{"compound": "Sn₃Ge₇Si₆", "space_group": "R3m, no. 160", "method": "MACE-MPA-0 (machine-learned potential)", "remark": "without LO-TO splitting", "ω_max(Γ) [cm⁻¹]": 391}
{"compound": "NiW₅Nb₆", "space_group": "Immm, no. 71", "method": "GGA-PBEsol", "remark": "without LO-TO splitting", "ω_max(Γ) [cm⁻¹]": 259}
{"compound": "Co₃FeN", "space_group": "Pm3̄m, no. 221", "method": "PET-OMat-S (machine-learned potential)", "remark": "without LO-TO splitting", "ω_max(Γ) [cm⁻¹]": 599}
{"compound": "ScKTe₄", "space_group": "P4/nbm, no. 125", "method": "r²SCAN", "remark": "without LO-TO splitting", "ω_max(Γ) [cm⁻¹]": 211}